Calculated properties

Experimentally, unstrained ZnO (hexagonal (6mm), P63mc) has a density of 5.68 g/cm³ (single crystal). Experimentally, unstrained ZnO (wurtzite, P63mc) has a = 3.25, c = 5.206 Å (powder, biosynthesised at pH 12, crystallite size about 15 nm, X-ray diffraction). wurtzite ZnO (space group P63mc) (+0.75% uniaxial strain along [11-20]) was studied in DFT (PBEsol), where its cell length a equals 3.228 Å, its c-axis length equals 5.204 Å, its ρ equals 5.726 g cm⁻³, its mean NN distance equals 1.970 Å, its shortest bond length from O to its first coordination sphere equals 1.970 Å and its longest center-to-vertex distance in the O coordination polyhedron equals 1.977 Å.
ordered Ge₁.₅Si₁.₅N₄ (space group R-3m) (+1% biaxial strain in the (0001) plane) was studied in DFT (PBE), where its cell length a equals 5.761 Å, its c-axis length equals 13.93 Å, its ρ equals 5.155 g cm⁻³, its mean NN distance equals 1.864 Å, its shortest bond length from N to its first coordination sphere equals 1.791 Å and its longest center-to-vertex distance in the N coordination polyhedron equals 2.012 Å.